Calculated properties

rearranged bare (010) surface of β-Ga2O3 after fluorine replaces 0.7 oxygen atoms per square nanometer in a ratio of 2 F to one O, 1.37 nm² supercell / r2SCAN+rVV10 (remark: a rebuilt layer, which a real surface needn't reach; from a provisional projection) / mean F-Ga ICOHP for added F bonded to 2 Ga: -4.24 eV / ICOBI-derived mean bond order of F–Ga bonds formed by added F having 2 Ga in the first coordination shell: 0.38